Calculated properties

Calculations on Mg4TeSeS10 (P-1) (at 2 GPa) with PBEsol yield an electronic density of states near the Fermi level (within about 0.4 eV) of 0.207 states/eV per atom. Calculations on Ba2IrCuAl4 (Amm2) with PET-MAD-S 1.6 (machine-learned potential) yield a formation energy from the elements of -0.50 eV atom⁻¹. With PBEsol, we obtain for ordered Mg0.5Hg0.25Zn0.25Te (Cm) an average volume per atom of 32.2 Å³/atom. With r2SCAN+rVV10, we obtain for NiPd5Si3 (I-4m2) a formation energy from the elements of -0.56 eV atom⁻¹.